r2SCAN+rVV10 gives WAg₂Ni in P4/mmm a mean atomic volume of 15.1 Å³/atom.
DFT-PBEsol gives Au₂GeSTe₂ in P3m1 an electronic density of states near the Fermi level (within about 0.2 eV) of 0.462 states/eV per atom.
DFT-HSE06 gives LiBiS₂ in R-3m a calculated smallest valence-to-conduction band gap at the same k-point of 2.826 eV.
rev-vdW-DF2 predicts that ordered Rb₀.₇₅K₀.₂₅I₂ in Cm has a mean atomic volume of 49.7 Å³/atom.
DFT (LDA) gives CsZn₂ in Imma an electronic density of states near the Fermi level (within about 0.2 eV) of 0.581 states/eV per atom.
DFT-r2SCAN predicts that α-cristobalite GeO2 in P41212 (-1% biaxial strain in the (100) plane) has an E_strain of 0.500 meV atom⁻¹ and an average in-plane stress (tensile positive) of -0.552 GPa.
optB86b-vdW gives CoNi₈ in I4/mmm an electronic density of states near the Fermi level (within about 0.2 eV) of 1.428 states/eV per atom, an electron spin polarization in an energy window around EF of -76.94 % and a highest spin magnetic moment among all atomic sites of 1.761 μB.
DFT-PBEsol gives Sr4As2ClBr in P2/m (+2% biaxial strain in the (100) plane) an E_strain of 4.883 meV atom⁻¹ and an average in-plane stress (tensile positive) of 1.233 GPa.